Simulation summary

Ta6RhSb (tantalum rhodium antimonide) [Pm-3] / r2SCAN / avg. Bader charge (Ta) 0.47 e / avg. Bader charge (Rh) -1.63 e / avg. Bader charge (Sb) -1.19 e
NiPdCuSn [I-4m2] / r2SCAN / ε_1 at 633 nm -3.5 / imaginary permittivity ε″ at 633 nm 14
Fe-Rh-Ga compound Fe2RhGa [F-43m] / r2SCAN / mean Bader basin volume V_Bader of Fe 11.2 Å^3 / mean Bader basin volume V_Bader of Rh 16.7 Å^3 / mean Bader basin volume V_Bader of Ga 11.9 Å^3
In-Sn-Bi compound InSn3Bi [P21/m] / HSE06 / computed SOC-corrected band gap 0.00 eV
LiHI [C2/m] / r2SCAN+rVV10 shifted to the HSE06 gap / refractive index extrapolated to infinite wavelength 1.70 / high-frequency dielectric constant 2.91 / refractive index at 589 nm 1.74 / long-wavelength refractive-index anisotropy 0.038 / refractive-index anisotropy at 589 nm 0.041 / constringence 30
Y2Sc4S9 [P-3c1] / r2SCAN / B/G ratio 2.43 / longitudinal wave velocity 6.34 km/s / shear sound velocity 3.27 km/s / average sound speed v_avg 3.66 km/s / T_D 386 K / minimum lattice thermal conductivity κ_min 0.90 W/(m K)
Rb2HgGeO4 [I-4] / r2SCAN / volume per atom 18.0 Å³/atom
Ag-Zn-Ga compound AgZnGa5 [C2/c] / r2SCAN / resistivity × MFP, worst axis 13.7 ×10⁻¹⁶ Ω m²
Zr-Mn-Fe compound Zr3Mn2Fe [P4/mmm] / r2SCAN / CIE L* 73 / redness (a*) 2 / CIELAB b* 0.00 / chroma C* 2
SrGa2I8 (strontium gallium iodide) [C2/m] / r2SCAN+rVV10 / mean Bader basin volume V_Bader of Sr 20.7 Å^3 / mean Bader basin volume V_Bader of Ga 15.4 Å^3 / mean Bader basin volume V_Bader of I 54.2 Å^3
Sc3BiPO [P21/m] / r2SCAN / resistivity × MFP, worst axis 62.1 ×10⁻¹⁶ Ω m²
Y-Pt-Sn compound Y4PtSn8 [Pmm2] / r2SCAN / mean Bader basin volume V_Bader of Y 17.3 Å^3 / mean Bader basin volume V_Bader of Pt 26.6 Å^3 / mean Bader basin volume V_Bader of Sn 29.7 Å^3